CaPdF₆(011̄2) [R3̄]/Si₂N₂O(100) [Cmc2₁] stack by r2SCAN+rVV10 with HSE06 band edges → valence offset (film less substrate) -2.41 eV, conduction offset (film less substrate) -4.62 eV
B₆O(011̄2) [R3̄m]/AlGaN₂(100) [Pmc2₁] [wurtzite (11-20)] interface by r2SCAN+rVV10 → work of separation 3.73 J/m², shortest distance across 1.52 Å, interface dipole 0.913 eV
SiGe(110) [F4̄3m]/SrZnF₄(001) [I4₁/a] stack by r2SCAN+rVV10 with HSE06 band edges → valence offset (film less substrate) 5.89 eV, conduction offset (film less substrate) -0.761 eV
Zr(0001) on Ta₂C(0001) by r2SCAN+rVV10 → work of separation 4.48 J/m², work of adhesion (at most twice the metal's surface energy) 3.90 J/m², contact angle 0 degrees, spacing 2.57 Å
film of LaZn(110) [Pm3̄m] on SiSe₂(110) [Ibam], fit 2 by r2SCAN+rVV10 with HSE06 band edges (remark: this method failed a lab check: a barrier's change between two metals on one substrate) → electron barrier 0.618 eV, hole barrier 2.04 eV
ScAl₃C₃(0001) [P6₃/mmc]/Te(101̄0) [P3₁21] stack by r2SCAN+rVV10 with HSE06 band edges → valence offset (film less substrate) -0.0307 eV, conduction offset (film less substrate) 0.287 eV
NbSi₂(0001) [P6₂22]/GeO₂(101̄0) [P3₁21] interface by r2SCAN+rVV10 → shortest distance across 1.70 Å
WS₂(0001) [P6₃/mmc]/BN(0001) [P6₃/mmc] stack by r2SCAN+rVV10 with HSE06 band edges → valence offset (film less substrate) 1.10 eV, conduction offset (film less substrate) -2.92 eV